Compound	Symmetry	Theory	Result	measured
Al1 Cl1 S1	P3m1	rev-vdW-DF2	C44 5.38 GPa; ν_VRH 0.273	-
Ag3 In6 Sr2	P6̄2m	PET-MAD-S 1.6 (machine-learned potential)	C44 19.49 GPa; ν_VRH 0.324; longitudinal sound velocity vl (polycrystalline) 3.349 km/s; vt (polycrystal) 1.710 km/s; θD from elastic constants 191.9 K	-
C1 In1 N1 Si1	P3m1	MACE-MPA-0+D3(BJ) (machine-learned potential)	C44 58.09 GPa; ν_VRH 0.295; longitudinal sound velocity vl (polycrystalline) 6.988 km/s; vt (polycrystal) 3.767 km/s; θD from elastic constants 539.8 K	-
SrTiO3	R3m	SevenNet-l3i5 (machine-learned potential)	C44 25.02 GPa; ν_VRH 0.345; longitudinal sound velocity vl (polycrystalline) 5.970 km/s; vt (polycrystal) 2.900 km/s; θD from elastic constants 419.5 K	SrTiO3 (Pm-3m): Poisson's ratio = 0.236, Debye temperature = 433 K (oxygen-deficient, n-type); SrTiO3 (perovskite, Pm-3m): longitudinal speed of sound = 8.03 km/s (isotropic aggregate value); SrTiO3 (perovskite, cubic, Pm-3m): transverse speed of sound = 4.778 km/s (298 K, Hill average of single-crystal constants, ultrasonic pulse)
Hg1 Mg2 Se4 Zn1	I4̄2m	PET-OMat-S+D3(BJ) (machine-learned potential)	C44 23.87 GPa; ν_VRH 0.352; longitudinal sound velocity vl (polycrystalline) 3.823 km/s; vt (polycrystal) 1.825 km/s; θD from elastic constants 206.8 K	-
Mo2 Ru3 W1	P6̄m2	PET-OMat-S (machine-learned potential)	C44 97.25 GPa; ν_VRH 0.350; longitudinal sound velocity vl (polycrystalline) 5.445 km/s; vt (polycrystal) 2.616 km/s; θD from elastic constants 356.2 K	-
Mg1 Sc2 Zn1	P4mm	PET-OMAD-S (machine-learned potential)	C44 52.34 GPa; ν_VRH 0.223; longitudinal sound velocity vl (polycrystalline) 5.194 km/s; vt (polycrystal) 3.102 km/s; θD from elastic constants 373.4 K	-
Sb3 Sc2 Y3	P6₃/mcm	PET-MAD-S 1.6 (machine-learned potential)	C44 34.30 GPa; ν_VRH 0.245	-
Au1 Fe2 Pd3	P4/mmm	EAM (force field)	C44 74.41 GPa; ν_VRH 0.381; longitudinal sound velocity vl (polycrystalline) 4.321 km/s; vt (polycrystal) 1.898 km/s; θD from elastic constants 263.9 K	-
Al2 Ti3 W3	R32	SevenNet-l3i5 (machine-learned potential)	C44 73.71 GPa; ν_VRH 0.324; longitudinal sound velocity vl (polycrystalline) 5.071 km/s; vt (polycrystal) 2.591 km/s; θD from elastic constants 347.3 K	-
Ba1 Bi2 Zn2	P3̄m1	PET-OMat-S (machine-learned potential)	C44 6.57 GPa; ν_VRH 0.351; longitudinal sound velocity vl (polycrystalline) 2.576 km/s; vt (polycrystal) 1.232 km/s; θD from elastic constants 129.3 K	-
Ag4 Au4 Sn1	I4/mmm	PET-OMat-S (machine-learned potential)	C44 27.05 GPa; ν_VRH 0.427; longitudinal sound velocity vl (polycrystalline) 2.954 km/s; vt (polycrystal) 1.057 km/s; θD from elastic constants 135.1 K	-
Mo3Co3Al2	R32	MACE-MPA-0 (machine-learned potential)	C44 57.09 GPa; ν_VRH 0.384; longitudinal sound velocity vl (polycrystalline) 5.880 km/s; vt (polycrystal) 2.554 km/s; θD from elastic constants 363.0 K	-
As2 Ga4 N1 P1	I4̄2m	PET-MAD-S 1.6 (machine-learned potential)	C44 68.83 GPa; ν_VRH 0.246; Vickers hardness predicted by an empirical model 8.001 GPa; longitudinal sound velocity vl (polycrystalline) 5.485 km/s; vt (polycrystal) 3.182 km/s; θD from elastic constants 395.4 K	-
Ba3 O9 Sr1 Ta2	P3̄m1	r2SCAN meta-GGA	C44 67.59 GPa; ν_VRH 0.269; longitudinal sound velocity vl (polycrystalline) 5.133 km/s; vt (polycrystal) 2.885 km/s; θD from elastic constants 382.6 K	-
Co1 Fe1 Ni3	I4mm	MEAM (force field)	C44 95.20 GPa; ν_VRH 0.321; longitudinal sound velocity vl (polycrystalline) 5.837 km/s; vt (polycrystal) 2.997 km/s; θD from elastic constants 447.1 K	-
MgLaAu2Zn2	C2/m	SevenNet-l3i5 (machine-learned potential)	C44 11.34 GPa; ν_VRH 0.405; longitudinal sound velocity vl (polycrystalline) 3.247 km/s; vt (polycrystal) 1.297 km/s; θD from elastic constants 158.3 K	-
Hf1 Ir1 Rh1 Sn1	I4̄m2	HSE06 hybrid DFT	C44 89.44 GPa; ν_VRH 0.308	-
Hf1 S6 Zr2	P3̄1m	DFT-LDA	C44 17.51 GPa; ν_VRH 0.212	-
C1 N1 Ti2 W2	I4̄m2	PET-OMAD-S (machine-learned potential)	C44 88.90 GPa; ν_VRH 0.309; longitudinal sound velocity vl (polycrystalline) 5.593 km/s; vt (polycrystal) 2.938 km/s; θD from elastic constants 425.3 K	-
Al6 Co1 Si2	P6̄2m	PET-OMat-S (machine-learned potential)	C44 28.26 GPa; ν_VRH 0.324	-
Al4ZrTi2O12	R-3	SevenNet-l3i5 (machine-learned potential)	C44 113.4 GPa; maximum zone-centre vibrational frequency of the computational cell 799.3 cm-1; ΔH_mix relative to Al₄Ti₃O₁₂ (R3̄) and Al₄Zr₃O₁₂ (R3̄) -30.02 meV per atom; ν_VRH 0.287; longitudinal sound velocity vl (polycrystalline) 9.132 km/s; vt (polycrystal) 4.994 km/s	-
As4 Cd1 Ge1 Si1 Zn1	I4̄	PET-MAD-S 1.6+D3(BJ) (machine-learned potential)	C44 46.81 GPa; maximum zone-centre vibrational frequency of the computational cell 368.2 cm-1; ΔH_mix relative to CdZnSi₂As₄ (I4̄) and CdZnGe₂As₄ (I4̄) 1.356 meV per atom; ν_VRH 0.276; longitudinal sound velocity vl (polycrystalline) 4.668 km/s; vt (polycrystal) 2.595 km/s	-
Fe3 Sb2 Ti2	R3m	MACE-MPA-0 (machine-learned potential)	C44 74.26 GPa; ν_VRH 0.333; longitudinal sound velocity vl (polycrystalline) 6.020 km/s; vt (polycrystal) 3.012 km/s; θD from elastic constants 408.3 K	-
Ag1 Cu2 Mn1 Se4	I4̄2m	SevenNet-0 (machine-learned potential)	C44 17.42 GPa; ν_VRH 0.380	-
Mg1 S3 Y2	I4/mmm	MACE-MPA-0 (machine-learned potential)	C44 30.34 GPa; ν_VRH 0.278; longitudinal sound velocity vl (polycrystalline) 6.005 km/s; vt (polycrystal) 3.330 km/s; θD from elastic constants 404.0 K	-
NaGaSe2	I-42d	MACE-MPA-0 (machine-learned potential)	C44 16.75 GPa; maximum zone-centre vibrational frequency of the computational cell 231.0 cm-1; ν_VRH 0.366; longitudinal sound velocity vl (polycrystalline) 3.193 km/s; vt (polycrystal) 1.470 km/s; θD from elastic constants 163.9 K	-
half-Heusler ZrNiGe	F4̄3m	DFT (PBEsol)	C44 85.59 GPa; ν_VRH 0.261; longitudinal sound velocity vl (polycrystalline) 5.974 km/s; vt (polycrystal) 3.398 km/s; θD from elastic constants 442.3 K	-
Ga5AlN3As3	P31m	PET-OMAD-S (machine-learned potential)	C44 35.50 GPa; ν_VRH 0.348; Vickers hardness predicted by an empirical model 4.873 GPa; longitudinal sound velocity vl (polycrystalline) 5.060 km/s; vt (polycrystal) 2.445 km/s; θD from elastic constants 321.6 K	-
Pb5 S3 Te2	R3̄m	MACE-MPA-0 (machine-learned potential)	C44 31.76 GPa; ν_VRH 0.283; longitudinal sound velocity vl (polycrystalline) 3.091 km/s; vt (polycrystal) 1.700 km/s; θD from elastic constants 180.8 K	-
Hf2 Ir1 Ta1	P4/mmm	DFT (PBEsol)	C44 104.8 GPa	-
La2RhAs2	P63/mmc	PET-MAD-S 1.6 (machine-learned potential)	C44 39.69 GPa; ν_VRH 0.362; longitudinal sound velocity vl (polycrystalline) 3.889 km/s; vt (polycrystal) 1.807 km/s; θD from elastic constants 208.7 K	-